According to r2SCAN meta-GGA, Zn2Sn2As3N (space group C2) has a rms displacement at 298 K (Zn, a) of 0.107 Å, a rms displacement at 298 K (Zn, b) of 0.102 Å, a rms displacement at 298 K (Zn, c) of 0.105 Å, a rms displacement at 298 K (Sn, a) of 0.084 Å, a rms displacement at 298 K (Sn, b) of 0.089 Å and a rms displacement at 298 K (Sn, c) of 0.089 Å. According to r2SCAN meta-GGA, monoclinic ZnCu2SiTe2S2 (space group C2, No. 5) has a rms displacement at 298 K (S, a) of 0.090 Å, a rms displacement at 298 K (S, b) of 0.094 Å and a rms displacement at 298 K (S, c) of 0.093 Å. According to r2SCAN meta-GGA, Ba2Cu2O5 (space group Pna21) has a rms displacement at 298 K (O, a) of 0.110 Å, a rms displacement at 298 K (O, b) of 0.129 Å and a rms displacement at 298 K (O, c) of 0.094 Å. At the r2SCAN meta-GGA level, monoclinic CdMgS2 (space group Cm, No. 8) shows a rms displacement at 298 K (Mg, a) of 0.116 Å, a rms displacement at 298 K (Mg, b) of 0.117 Å, a rms displacement at 298 K (Mg, c) of 0.120 Å, a rms displacement at 298 K (Cd, a) of 0.129 Å, a rms displacement at 298 K (Cd, b) of 0.127 Å and a rms displacement at 298 K (Cd, c) of 0.129 Å. According to r2SCAN meta-GGA, PtSnO4 (space group I41md) has a rms displacement at 298 K (Pt, c) of 0.042 Å, a rms displacement at 298 K (Pt, perpendicular to c) of 0.048 Å, a rms displacement at 298 K (Sn, c) of 0.047 Å, a rms displacement at 298 K (Sn, perpendicular to c) of 0.057 Å, a rms displacement at 298 K (O, c) of 0.058 Å and a rms displacement at 298 K (O, perpendicular to c) of 0.089 Å. At the r2SCAN meta-GGA level, triclinic Ba2As6O11 (space group P1, No. 1) shows a rms displacement at 298 K (Ba, a) of 0.110 Å, a rms displacement at 298 K (Ba, b) of 0.101 Å, a rms displacement at 298 K (Ba, c) of 0.131 Å, a rms displacement at 298 K (As, a) of 0.104 Å, a rms displacement at 298 K (As, b) of 0.113 Å and a rms displacement at 298 K (As, c) of 0.117 Å. According to r2SCAN+U, triclinic VSc2CaO6 (space group P1, No. 1) has a rms displacement at 298 K (V, a) of 0.065 Å, a rms displacement at 298 K (V, b) of 0.063 Å, a rms displacement at 298 K (V, c) of 0.064 Å, a rms displacement at 298 K (O, a) of 0.077 Å, a rms displacement at 298 K (O, b) of 0.078 Å and a rms displacement at 298 K (O, c) of 0.080 Å. At the r2SCAN meta-GGA level, Cu2MgMnS4 (space group I-42m) shows a rms displacement at 298 K (Cu, c) of 0.136 Å, a rms displacement at 298 K (Cu, perpendicular to c) of 0.122 Å, a rms displacement at 298 K (Mg, c) of 0.132 Å, a rms displacement at 298 K (Mg, perpendicular to c) of 0.125 Å, a rms displacement at 298 K (Mn, c) of 0.106 Å and a rms displacement at 298 K (Mn, perpendicular to c) of 0.113 Å. At the r2SCAN meta-GGA level, Cu3MnSe2S2 (space group C2) shows a rms displacement at 298 K (Cu, a) of 0.140 Å, a rms displacement at 298 K (Cu, b) of 0.138 Å, a rms displacement at 298 K (Cu, c) of 0.138 Å, a rms displacement at 298 K (Mn, a) of 0.124 Å, a rms displacement at 298 K (Mn, b) of 0.126 Å and a rms displacement at 298 K (Mn, c) of 0.124 Å. According to r2SCAN+rVV10, monoclinic MgGeF4 (space group C2, No. 5) has a rms displacement at 298 K (Mg, a) of 0.120 Å, a rms displacement at 298 K (Mg, b) of 0.102 Å, a rms displacement at 298 K (Mg, c) of 0.104 Å, a rms displacement at 298 K (Ge, a) of 0.109 Å, a rms displacement at 298 K (Ge, b) of 0.145 Å and a rms displacement at 298 K (Ge, c) of 0.120 Å. According to r2SCAN meta-GGA, monoclinic Mg2MoO7Se (space group P2_1, No. 4) has a rms displacement at 298 K (Se, a) of 0.089 Å, a rms displacement at 298 K (Se, b) of 0.091 Å, a rms displacement at 298 K (Se, c) of 0.083 Å, a rms displacement at 298 K (O, a) of 0.112 Å, a rms displacement at 298 K (O, b) of 0.125 Å and a rms displacement at 298 K (O, c) of 0.107 Å. According to r2SCAN meta-GGA, Ba2NbWN5 (space group Cmc21) has a rms displacement at 298 K (Ba, a) of 0.075 Å, a rms displacement at 298 K (Ba, b) of 0.097 Å, a rms displacement at 298 K (Ba, c) of 0.098 Å, a rms displacement at 298 K (Nb, a) of 0.074 Å, a rms displacement at 298 K (Nb, b) of 0.071 Å and a rms displacement at 298 K (Nb, c) of 0.079 Å. According to r2SCAN+rVV10, monoclinic SnGeTe2 (space group Pm, No. 6) has a rms displacement at 298 K (Te, a) of 0.118 Å, a rms displacement at 298 K (Te, b) of 0.112 Å and a rms displacement at 298 K (Te, c) of 0.115 Å. According to r2SCAN+rVV10, monoclinic InSbS (space group Cm, No. 8) has a rms displacement at 298 K (In, a) of 0.122 Å, a rms displacement at 298 K (In, b) of 0.110 Å, a rms displacement at 298 K (In, c) of 0.132 Å, a rms displacement at 298 K (Sb, a) of 0.115 Å, a rms displacement at 298 K (Sb, b) of 0.109 Å and a rms displacement at 298 K (Sb, c) of 0.117 Å. At the r2SCAN+rVV10 level, SrGeSe2 (space group Pmc21) shows a rms displacement at 298 K (Se, a) of 0.100 Å, a rms displacement at 298 K (Se, b) of 0.105 Å and a rms displacement at 298 K (Se, c) of 0.101 Å. According to r2SCAN+rVV10, monoclinic CdCu2GeTeSe3 (space group Cm, No. 8) has a rms displacement at 298 K (Se, a) of 0.108 Å, a rms displacement at 298 K (Se, b) of 0.108 Å and a rms displacement at 298 K (Se, c) of 0.105 Å.